r2SCAN meta-GGA gives CrMgF<sub>6</sub> in R-3 a ρ of 3.29 g cm⁻³, an energy relative to competing phases of -47 meV atom⁻¹ and a cohesive energy per atom of 4.48 eV atom⁻¹.
r2SCAN+U, with Eu²⁺ and U = 5 eV gives MgEuPBr in R-3m a position of the lowest unoccupied 4f level (r2SCAN+U) of 9.8 eV and a r2SCAN+U energy of the highest occupied 4f state of -0.5 eV.
r2SCAN linear response predicts that Fe<sub>2</sub>CaS<sub>4</sub> in Cccm has a linear-response magnon bandwidth W of 212 meV, a paramagnetic Curie temperature θ<sub>p</sub> from linear-response theory of -1915 K and a magnon velocity from linear response of 101.0 km/s.
HSE06 hybrid DFT predicts that Fr<sub>2</sub>GeH<sub>6</sub> in R3m has a theoretical direct gap E<sub>g</sub>^dir of 3.58 eV.
r2SCAN meta-GGA predicts that Pt<sub>3</sub>CoKO<sub>8</sub> in R-3m has a ρ of 6.70 g cm⁻³, an energy relative to competing phases of -32 meV atom⁻¹ and a cohesive energy per atom of 4.43 eV atom⁻¹.
r2SCAN meta-GGA gives Al<sub>4</sub>YbLa in F-43m a ρ of 5.48 g cm⁻³, an energy relative to competing phases of 12 meV atom⁻¹, a cohesive energy per atom of 3.89 eV atom⁻¹ and a Fermi-level density of states of 0.55 per eV per atom.
DFT (PBE) gives SnIr<sub>6</sub>Mo in P-6m2 an E<sub>f</sub> of -0.11 eV atom⁻¹.
r2SCAN meta-GGA gives Na2CoO3 in Cmcm a ferromagnetic stabilization energy relative to the lowest competing magnetic order of -315.1 meV per magnetic atom.